Simulation summary

Calculations on a substitutional Be impurity at the Mg site (BeMg) in monoclinic CsKMgPb (space group P2_1/m) (1 in every 8 substituted) with r2SCAN meta-GGA yield an a of 7.028 Å, a length of lattice vector b of 6.563 Å, a length of lattice vector c of 7.840 Å, an average bond length at the dopant site (2 nearest neighbors) of 2.484 Å and an atomic volume change ΔΩ/Ω0 of -2.369 %.
With r2SCAN meta-GGA, we obtain for tetragonal Ta3Si2 (space group P4/mbm) an a of 6.679 Å and a length of lattice vector c of 3.500 Å.
With r2SCAN meta-GGA, we obtain for a substitutional Nb impurity at the Al site (NbAl) in ZnAl2O4 spinel (1 in every 8 substituted) an a of 8.186 Å, an average bond length at the dopant site (6 nearest neighbors) of 2.121 Å and an atomic volume change ΔΩ/Ω0 of 3.899 %.
With r2SCAN meta-GGA, we obtain for Nb substituting for Hf in Hf2ZrTaSi2 (space group Fmm2) (1 in 12) an a of 5.181 Å, a length of lattice vector b of 9.039 Å, a length of lattice vector c of 9.168 Å, an average bond length at the dopant site (15 nearest neighbors) of 3.115 Å and an atomic volume change ΔΩ/Ω0 of -0.532 %.
With r2SCAN meta-GGA, we obtain for a substitutional Ag impurity at the Ir site (AgIr) in rhombohedral Ca4IrO6 (space group R-3c) (1 in every 4 substituted) an a of 9.392 Å, a length of lattice vector c of 11.15 Å, an average bond length at the dopant site (6 nearest neighbors) of 2.191 Å and an atomic volume change ΔΩ/Ω0 of 1.605 %.
Calculations on a substitutional Ge impurity at the Si site (GeSi) in tetragonal Co3Si (space group I4/mcm) (1 in every 8 substituted) with DFT (PBEsol) yield an a of 4.782 Å, a length of lattice vector c of 7.255 Å, an average bond length at the dopant site (8 nearest neighbors) of 2.367 Å and an atomic volume change ΔΩ/Ω0 of 0.891 %.
Calculations on a substitutional Sn impurity at the Al site (SnAl) (site 1 of 5) in tetragonal Ti3Ru8Al5 (space group I4mm) (1 in every 10 substituted) with r2SCAN meta-GGA yield an a of 4.280 Å, a length of lattice vector c of 24.26 Å, an average bond length at the dopant site (8 nearest neighbors) of 2.675 Å and an atomic volume change ΔΩ/Ω0 of 1.406 %.
With r2SCAN meta-GGA, we obtain for a substitutional C impurity at the Ge site (CGe) in orthorhombic GeSi5 (space group Amm2) (1 in every 12 substituted) an a of 6.343 Å, a length of lattice vector b of 3.837 Å, a length of lattice vector c of 19.90 Å, an average bond length at the dopant site (4 nearest neighbors) of 2.030 Å and an atomic volume change ΔΩ/Ω0 of -1.750 %.
Calculations on a substitutional Pb impurity at the As site (PbAs) (next to 1 As, 2 Co and 1 Fe) in monoclinic FeCoAs4 (space group P2/m) (1 in every 16 substituted) with DFT (PBEsol) yield an a of 5.248 Å, a length of lattice vector b of 2.926 Å, a length of lattice vector c of 5.931 Å, an average bond length at the dopant site (4 nearest neighbors) of 2.590 Å and an atomic volume change ΔΩ/Ω0 of 2.524 %.
With r2SCAN meta-GGA, we obtain for a substitutional Pb impurity at the Tl site (PbTl) in monoclinic Tl2TeCl2Br4 (space group C2/m) (1 in every 8 substituted) an a of 12.72 Å, a length of lattice vector b of 7.613 Å, a length of lattice vector c of 7.676 Å, an average bond length at the dopant site (11 nearest neighbors) of 3.707 Å and an atomic volume change ΔΩ/Ω0 of 1.963 %.
Calculations on Au substituting for Pt in CaLaPt4 (space group F-43m) (1 in 16) with r2SCAN meta-GGA yield an a of 7.759 Å, an average bond length at the dopant site (6 nearest neighbors) of 2.760 Å and an atomic volume change ΔΩ/Ω0 of 0.677 %.
Calculations on Pb substituting for Cu in Cu2Ga2STe3 (space group C2) (1 in 8) with r2SCAN meta-GGA yield an a of 13.11 Å, a length of lattice vector b of 6.009 Å, a length of lattice vector c of 5.819 Å, an average distance from the dopant atom to the nearest neighboring atom of 2.882 Å and an atomic volume change ΔΩ/Ω0 of 3.890 %.